First-principles data

formula & system & functional & remark & result \\
\hline
7-cation-layer α-Al$_{2}$O$_{3}$(0001) slab (corundum, R$\bar{3}$c) in vacuum & p(2×2), bare surfaces, 1 In_Al per 78 Å² cell in the top cation layer, hkl on a = 4.8, b = 4.8, c = 13.0 Å & r2SCAN on r2SCAN+rVV10 geometries & not checked against measurements & solution energy (taking up bixbyite In2O3 and giving off corundum) 0.790 eV per In; doping-induced shift of the dopant-side vacuum level relative to the far-side vacuum level -0.51 eV \\
a free-standing (101) film of 6 cation layers cut from tetragonal (P42/nmc) ZrO2 & indexed on a 3.6 × 3.6 × 5.2 Å cell, bare, doped with 2 In for Zr and 1 O vacancy per 45 Å² cell, dopants in the middle layers & one-shot HSE06 on r2SCAN+rVV10 orbitals and geometries & not checked against measurements; the doped film is only metastable; includes a rearrangement of a face & In solution energy with bixbyite In$_{2}$O$_{3}$ as the In source and monoclinic ZrO$_{2}$ as the sink 0.624 eV per In \\
a free-standing (100) film of 6 cation layers cut from polar orthorhombic (Pca21) HfO2 & polar axis c, 1×2 cell, bare, doped with 2 In for Hf and 1 O vacancy per 51 Å² cell, dopants in the middle layers & r2SCAN on r2SCAN+rVV10 geometries & not checked against measurements; the doped film is only metastable; includes a rearrangement of a face & In solution energy with bixbyite In$_{2}$O$_{3}$ as the In source and monoclinic HfO$_{2}$ as the sink 0.869 eV per In; magnitude of the doping-induced change in the vacuum-level step 0.38 eV \\